Simulation summary

With derived from HSE06, and from the study of self-trapping (r²SCAN+rVV10, with the carrier's self-interaction removed), with any spin-orbit correction, we obtain for KNH₂ in P2₁/m a calculated bandgap with any SOC correction, minus the depth of the hole polaron level of 1.91 eV.
Calculations on wolframite-type InVO₄ in P2/c with r²SCAN+rVV10 yield an E_form of -2.28 eV per atom.
With HSE06, we obtain for Cs₃InO₃ in P2₁/c a calculated band gap of 3.57 eV.
With r2SCAN, we obtain for the Hᵢ defect in Ga₂GeAs₂ in R3m a H binding energy (one added atom) of -1.53 eV, a lattice volume expansion due to a single hydrogen interstitial of 19.8 Å³ and a M_tot(host cell + one H atom) − M_tot(host cell) of 0.00 μB.
With HSE06, we obtain for BaSr₂Be₂O₃TeSe in R3 a calculated band gap of 3.21 eV.
With r²SCAN+U, scaled to measurement, we obtain for Mg₆Zn₅In₂Sb₂O₁₈F₂ in I4̄ (ion: Mn2+) a r²SCAN+U emission energy Eem of Mn²⁺ of 2.64 eV.
Calculations on Bi₁₆Te₂₃ in P3̄m1 with r²SCAN+rVV10 yield a magnetic moment per atom of 0.00 μ_B/atom.
With a fit to the RPA's screening (on r²SCAN's bands), we obtain for MgHg₂CdS₄ in I4̄2m a screening wave vector of 1.21 Å⁻¹.
Calculations on Cs6Ag3Ta2SbTe8Se4 in Fddd with r²SCAN+rVV10 yield a magnetic moment per atom of 0.00 μ_B/atom.
With r2SCAN, we obtain for Ca₂HfO₄ in Pbam an elastic shear modulus of 76 GPa and a Young's modulus of 192 GPa.
Calculations on LiNO3 in P4332 with r²SCAN+rVV10 yield a magnetic moment per atom of 0.00 μ_B/atom.
Calculations on Mn₄AlBi₄ in I4/m with a learned potential, on slabs that it relaxed and DFT didn't yield an average surface energy of the equilibrium crystal shape from slabs relaxed with a machine-learned potential rather than DFT of 0.52 J m-2, a relative area of the predominant {hkl} family on the equilibrium crystal shape (ECS), from MLIP-optimized slabs without DFT reoptimization of 60 %, a flatness of the Wulff construction from slabs optimized with a machine-learned interatomic potential and not with DFT of 1, an equilibrium crystal shape (ECS) elongation from MLFF-relaxed slabs without DFT relaxation of 1.97 and a sphericity of the equilibrium crystal shape from slabs relaxed with a machine-learning potential rather than DFT of 0.87.
With r2SCAN, we obtain for Pt3AuSi in P4/nmm a mass density of 17.00 g/cm³, an energy above the lowest-energy combination of other phases of 8 meV per atom, a cohesive energy of the solid of 5.48 eV per atom and a total DOS at the Fermi energy of 0.33 per eV per atom.
With HSE06, we obtain for CdCON₂H₄Cl₂ in P1̄ a calculated band gap of 5.26 eV.
With the study of adsorption in BEEF-vdW (on RPBE's structures), we obtain for the (101̄2) surface plane of ZrAgZn in P6₃/mmc a BEEF-vdW ensemble uncertainty in the H adsorption energy of 0.06 eV, a standard deviation σ_BEEF of the binding energy of adsorbed CO of 0.23 eV and a BEEF-vdW error estimate for the adsorption energy of H relative to that of CO of 0.21 eV.
Calculations on Mg₃V₅O₈ in R3̄m with r²SCAN+U yield a volume of 9.8 A^3/atom.
With HSE06, we obtain for Gd₃AlO₆ in Cmc2₁ a calculated minimum direct energy gap of 5.93 eV.
With r²SCAN+rVV10, we obtain for the (1 2 0) surface plane of Zn₂SnSiN₄ in Pna2₁ (remark: may be polar) a surface energy γ of 1.85 J m-2.
Calculations on the (1 1 0) surface plane of alpha-Sn in Fd3̄m with r²SCAN+rVV10 yield a surface energy γ of 0.83 J m-2. As measured, Sn (phase not stated) has a mean surface energy of 0.68 J/m² (at melting point).
Calculations on Sr3V2Si3O12 in Ia-3d (ion: Li, by: interstitial, directions: 1) with a learned potential (on structures that it relaxed and DFT didn't) yield a ML-potential diffusion barrier for interstitial lithium along the most favourable path of 0.35 eV.
Calculations on the (12-30) surface of CsW3Te3 in P63/m with r²SCAN+rVV10 yield a vacuum work function of 3.23 eV.
Calculations on the (1 0 1̄) surface plane of NiSc₆S₅ in C2/m with r2SCAN (remark: on (10−1), with the saddle 0.33 eV below the gas) yield a DFT-r2SCAN reaction barrier for NH₃ dissociation starting from the free molecule and clean surface of 0.00 eV.
With r2SCAN, we obtain for the (1 1 0) surface plane of Nb₅WOs₂ in P4̄m2 a surface energy γ of 3.01 J m-2.
With r²SCAN+D4, we obtain for GeW₈Se₇S₈ in P3m1 an E_form of -0.62 eV per atom.
With r²SCAN+U, we obtain for Cr8PaTiSn7As7O48 in C2 a mass density of 6.17 g/cm³ and an energy above the lowest-energy combination of other phases of 39 meV per atom.
Calculations on infinite-layer BaFeO₂ with r2SCAN yield a mass density of 5.99 g/cm³, an energy above the lowest-energy combination of other phases of 92 meV per atom, a cohesive energy of the solid of 5.23 eV per atom and a total DOS at the Fermi energy of 0.02 per eV per atom.
With DD-r²SCANH with spin-orbit coupling, we obtain for alpha′-P₄Se₃ in Pnma a calculated band gap of 3.14 eV.
Calculations on Na3Ge5SbO14 in P321 with r2SCAN yield an E_form of -1.84 eV per atom.
With r2SCAN, we obtain for Na₃Mg₂NbO₆ in P6₃22 a mass density of 3.88 g/cm³, an energy above the lowest-energy combination of other phases of 34 meV per atom and a cohesive energy of the solid of 5.10 eV per atom.
Calculations on Tm2O2Te in C2/c with r2SCAN (remark: 4f moments left out) yield a magnetic moment per atom of 0.00 μ_B/atom.
Calculations on IrMo2O6 in P42/mnm with r2SCAN yield a compression modulus of 287 GPa.
With PBEsol, we obtain for Ga₂SiTe in P4̄m2 a magnetic moment per atom of 0.00 μ_B/atom.